Calculated properties

Within transition-state theory on HSE06-D3(BJ)//r2SCAN+rVV10 with a CCSD(T) cluster correction, the etch step (*O)3SiF + HF(g) + NH3(g) → (*O)2SiF2 + *OH + NH3(g) (HF breaking the Si-O back bond, with NH3 as the proton's relay) on amorphous SiO2 with 4.1 F per nm² (at the Si that starts bonded to F at 1.56, O at 1.61, O at 1.62 and O at 1.64 Å, whose 1.64 Å bond breaks, 1.45 nm² cell) (remark: r2SCAN+rVV10 missed its lab check on barriers; one patch of a glass that a learned potential made; one site of one small amorphous model; the surface is metastable, as it has a lower form; this method's largest rise lies between other states) is found to have a log10 of the rate constant of crossing the barrier in s⁻¹ (from the adsorbed state, 25 °C) of 6.4, a log10 of the rate constant of crossing the barrier in s⁻¹ (from the adsorbed state, 250 °C) of 9.3 and a log10 of the rate constant of crossing the barrier in s⁻¹ (from the adsorbed state, 600 °C) of 10.8.